DFT results

At the r2SCAN+D3(BJ) level, PdV2Se6 (C2/m, monoclinic) shows a formation energy of -0.61 eV per atom. At the r2SCAN+rVV10 level, Pt2Nb2MoWS12 (C2) (remark: doubtful: it includes the strain energy of another functional's geometry) shows a formation energy of -0.71 eV per atom. At the SevenNet-l3i5 (machine-learned potential) level, SrCu3InSe4 (Ama2, orthorhombic) shows a formation energy of -0.65 eV per atom. According to rMS-RPBEl, Ti3Co5Al2 (P4/mmm) (remark: doubtful: it includes the strain energy of another functional's geometry) has a formation energy of -0.56 eV per atom.